DFT results

crystal  case  method  remark  result
the reaction cyclo[C(CH(CH2)(CH3))CHCC(CH3)(O)CHCH]* → cyclo[C(CH(CH2)2)CHCC(CH3)(O)CHCH]* + H* on Ru(10-15)  -  r2SCAN+rVV10//rev-vdW-DF2  not checked against measurements  reaction energy (each species adsorbed separately) -0.05 eV
SiOCN glass (H atomic fraction 11%, model stoichiometry Si40O40N18C10H14)  one Ne atom, at one cell's bottleneck, in a ring of 8 Si, 1 C, 2 N and 5 O atoms, centred 2.13 Å from the nearest atom of the undisturbed glass, closest contact Ne to H 2.23 Å  rev-vdW-DF2 on r2SCAN+rVV10 geometries  not checked against measurements; the glass is a bond-switching model  barrier to permeation (highest point of the easiest path through the glass, relative to the free gas) 0.11 eV; barrier to diffusion (highest point of the easiest path through the glass, relative to the lowest site) 0.22 eV
adsorbate-free Cu2O(111)  reaction SiMe3(NMe2) → SiMe3* + NMe2* (dissociative adsorption), 1.24 nm² cell  HSE06-D3(BJ)//r2SCAN+rVV10  not checked against measurements; the reference surface relaxed to a lower form  adsorption energy before reaction (negative if bound) -1.81 eV; reaction energy (from the separated reactants to the product) -1.43 eV; reaction energy (from the separated reactants to the product, at the best site found) -0.79 eV
a-SiO2 on a-InGaZnO4 (model 2)  In atom (bonded to 6 O at 2.07 to 2.29 Å; 2.6 Å into the amorphous InGaZnO4 from the interface) in a stack  PBEsol ΔSCF on HSE06 geometries  atoms' shifts narrowly missed their lab check; one small model of the interface  core-level In 3d binding-energy shift (relative to the mean line inside the amorphous InGaZnO4) 0.03 eV; initial-state part of the In 3d shift (relative to the mean line inside the amorphous InGaZnO4) -0.04 eV; final-state (screening) part of the In 3d shift (relative to the mean line inside the amorphous InGaZnO4) 0.07 eV